First-principles data

DFT-r2SCAN run on SrReO3 in R-3c finished: enthalpy of formation = -2.31 eV per atom
DFT-r2SCAN run on Ca2Pd9B5 in P3m1 finished: calculated density = 7.55 g/cm³, cohesive energy = 4.86 eV per atom, N(EF) = 0.47 per eV per atom